ScCrAs2 [R-3m]; DFT (r2SCAN); spectral reflectance R(λ) at 450 nm 43 %; spectral reflectance R(λ) at 550 nm 45 %; spectral reflectance R(λ) at 633 nm 45 %; spectral reflectance R(λ) at 650 nm 45 %
Rh3Au2Bi8 intermetallic [No. 65]; r²SCAN+rVV10; spectral reflectance R(λ) at 450 nm 56 %; spectral reflectance R(λ) at 550 nm 58 %; spectral reflectance R(λ) at 633 nm 60 %; spectral reflectance R(λ) at 650 nm 61 %
SrLaZn4 intermetallic [No. 44]; DFT (r2SCAN); spectral reflectance R(λ) at 450 nm 59 %; spectral reflectance R(λ) at 550 nm 62 %; spectral reflectance R(λ) at 633 nm 64 %; spectral reflectance R(λ) at 650 nm 65 %
CaAu3Al3 intermetallic [No. 11]; DFT (r2SCAN); spectral reflectance R(λ) at 450 nm 57 %; spectral reflectance R(λ) at 550 nm 62 %; spectral reflectance R(λ) at 633 nm 67 %; spectral reflectance R(λ) at 650 nm 68 %
BaIrSn2 intermetallic [No. 63]; DFT (r2SCAN); spectral reflectance R(λ) at 450 nm 39 %; spectral reflectance R(λ) at 550 nm 39 %; spectral reflectance R(λ) at 633 nm 43 %; spectral reflectance R(λ) at 650 nm 43 %
YPS [No. 129]; DFT (r2SCAN); spectral reflectance R(λ) at 450 nm 22 %; spectral reflectance R(λ) at 550 nm 44 %; spectral reflectance R(λ) at 633 nm 55 %; spectral reflectance R(λ) at 650 nm 56 %
YRh3Sn2 [P6mm]; DFT (r2SCAN); spectral reflectance R(λ) at 450 nm 43 %; spectral reflectance R(λ) at 550 nm 49 %; spectral reflectance R(λ) at 633 nm 59 %; spectral reflectance R(λ) at 650 nm 60 %
BaCaAu3 intermetallic [No. 63]; DFT (r2SCAN); spectral reflectance R(λ) at 450 nm 41 %; spectral reflectance R(λ) at 550 nm 46 %; spectral reflectance R(λ) at 633 nm 49 %; spectral reflectance R(λ) at 650 nm 50 %
SrMg2Au2In intermetallic [No. 164]; DFT (r2SCAN); spectral reflectance R(λ) at 450 nm 72 %; spectral reflectance R(λ) at 550 nm 69 %; spectral reflectance R(λ) at 633 nm 60 %; spectral reflectance R(λ) at 650 nm 59 %
CaIrGaSn intermetallic [No. 36]; DFT (r2SCAN); spectral reflectance R(λ) at 450 nm 42 %; spectral reflectance R(λ) at 550 nm 44 %; spectral reflectance R(λ) at 633 nm 56 %; spectral reflectance R(λ) at 650 nm 58 %
Ba6Au5Bi [Immm]; DFT (r2SCAN); spectral reflectance R(λ) at 450 nm 33 %; spectral reflectance R(λ) at 550 nm 45 %; spectral reflectance R(λ) at 633 nm 47 %; spectral reflectance R(λ) at 650 nm 48 %
PaHBr2 [No. 160]; r²SCAN+rVV10; spectral reflectance R(λ) at 450 nm 12 %; spectral reflectance R(λ) at 550 nm 8 %; spectral reflectance R(λ) at 633 nm 9 %; spectral reflectance R(λ) at 650 nm 9 %
bcc chromium metal; DFT (r2SCAN); spectral reflectance R(λ) at 450 nm 50 %; spectral reflectance R(λ) at 550 nm 50 %; spectral reflectance R(λ) at 633 nm 53 %; spectral reflectance R(λ) at 650 nm 53 %
Sr5Pd2Ga intermetallic [No. 140]; DFT (r2SCAN); spectral reflectance R(λ) at 450 nm 52 %; spectral reflectance R(λ) at 550 nm 53 %; spectral reflectance R(λ) at 633 nm 53 %; spectral reflectance R(λ) at 650 nm 53 %
Sc2ZrZn2 intermetallic [No. 127]; DFT (r2SCAN); spectral reflectance R(λ) at 450 nm 42 %; spectral reflectance R(λ) at 550 nm 49 %; spectral reflectance R(λ) at 633 nm 59 %; spectral reflectance R(λ) at 650 nm 61 %
silver bismuthate [No. 148]; DFT (r2SCAN); spectral reflectance R(λ) at 450 nm 18 %; spectral reflectance R(λ) at 550 nm 24 %; spectral reflectance R(λ) at 633 nm 25 %; spectral reflectance R(λ) at 650 nm 26 %
ordered Mn2Ge0.5Si0.5C [No. 187]; DFT (r2SCAN); spectral reflectance R(λ) at 450 nm 49 %; spectral reflectance R(λ) at 550 nm 52 %; spectral reflectance R(λ) at 633 nm 58 %; spectral reflectance R(λ) at 650 nm 58 %
Bi3OTe3 [No. 176]; r²SCAN+rVV10; spectral reflectance R(λ) at 450 nm 62 %; spectral reflectance R(λ) at 550 nm 58 %; spectral reflectance R(λ) at 633 nm 55 %; spectral reflectance R(λ) at 650 nm 55 %
BaNi3As2 (barium nickel arsenide) [No. 12]; DFT (r2SCAN); spectral reflectance R(λ) at 450 nm 38 %; spectral reflectance R(λ) at 550 nm 45 %; spectral reflectance R(λ) at 633 nm 46 %; spectral reflectance R(λ) at 650 nm 46 %
Zr3Al intermetallic [No. 139]; DFT (r2SCAN); spectral reflectance R(λ) at 450 nm 54 %; spectral reflectance R(λ) at 550 nm 57 %; spectral reflectance R(λ) at 633 nm 55 %; spectral reflectance R(λ) at 650 nm 56 %
Sc3Au2Sn intermetallic [No. 65]; DFT (r2SCAN); spectral reflectance R(λ) at 450 nm 46 %; spectral reflectance R(λ) at 550 nm 43 %; spectral reflectance R(λ) at 633 nm 46 %; spectral reflectance R(λ) at 650 nm 46 %
Y2MgSn intermetallic [No. 123]; DFT (r2SCAN); spectral reflectance R(λ) at 450 nm 49 %; spectral reflectance R(λ) at 550 nm 47 %; spectral reflectance R(λ) at 633 nm 47 %; spectral reflectance R(λ) at 650 nm 48 %
Co4Si5 (cobalt silicide) [No. 11]; DFT (r2SCAN); spectral reflectance R(λ) at 450 nm 45 %; spectral reflectance R(λ) at 550 nm 46 %; spectral reflectance R(λ) at 633 nm 46 %; spectral reflectance R(λ) at 650 nm 46 %
Sc2SnS (scandium tin sulfide) [No. 160]; DFT (r2SCAN); spectral reflectance R(λ) at 450 nm 46 %; spectral reflectance R(λ) at 550 nm 56 %; spectral reflectance R(λ) at 633 nm 56 %; spectral reflectance R(λ) at 650 nm 56 %
Pd2CuAu6 intermetallic [No. 12]; DFT (r2SCAN); spectral reflectance R(λ) at 450 nm 54 %; spectral reflectance R(λ) at 550 nm 62 %; spectral reflectance R(λ) at 633 nm 67 %; spectral reflectance R(λ) at 650 nm 67 %
SrPdTl2 intermetallic [No. 63]; DFT (r2SCAN); spectral reflectance R(λ) at 450 nm 53 %; spectral reflectance R(λ) at 550 nm 58 %; spectral reflectance R(λ) at 633 nm 56 %; spectral reflectance R(λ) at 650 nm 55 %
Mg2Ni3In2 intermetallic [No. 160]; DFT (r2SCAN); spectral reflectance R(λ) at 450 nm 37 %; spectral reflectance R(λ) at 550 nm 46 %; spectral reflectance R(λ) at 633 nm 60 %; spectral reflectance R(λ) at 650 nm 63 %
AsTe [I4/mmm]; r²SCAN+rVV10; spectral reflectance R(λ) at 450 nm 76 %; spectral reflectance R(λ) at 550 nm 76 %; spectral reflectance R(λ) at 633 nm 82 %; spectral reflectance R(λ) at 650 nm 82 %
Y2ScP3 (yttrium scandium phosphide) [No. 164]; DFT (r2SCAN); spectral reflectance R(λ) at 450 nm 36 %; spectral reflectance R(λ) at 550 nm 37 %; spectral reflectance R(λ) at 633 nm 38 %; spectral reflectance R(λ) at 650 nm 38 %
Rb2Na(O2)4 [No. 12]; DFT (r2SCAN); spectral reflectance R(λ) at 450 nm 3 %; spectral reflectance R(λ) at 550 nm 2 %; spectral reflectance R(λ) at 633 nm 1 %; spectral reflectance R(λ) at 650 nm 1 %
Mg2Ni2Ga3 intermetallic [No. 12]; DFT (r2SCAN); spectral reflectance R(λ) at 450 nm 51 %; spectral reflectance R(λ) at 550 nm 57 %; spectral reflectance R(λ) at 633 nm 56 %; spectral reflectance R(λ) at 650 nm 56 %
AgIn intermetallic [No. 59]; DFT (r2SCAN); spectral reflectance R(λ) at 450 nm 80 %; spectral reflectance R(λ) at 550 nm 79 %; spectral reflectance R(λ) at 633 nm 79 %; spectral reflectance R(λ) at 650 nm 78 %